{"compound": "CeNi2P2", "space_group": "I4/mmm", "system": "+1.6% biaxial strain in the (100) plane", "method": "DFT-PBEsol", "atomic volume [Å³ per atom]": 14.4}
{"compound": "In5B2P5As2", "space_group": "Imm2", "method": "SevenNet-0+D3(BJ) (machine-learned potential)", "atomic volume [Å³ per atom]": 21.1}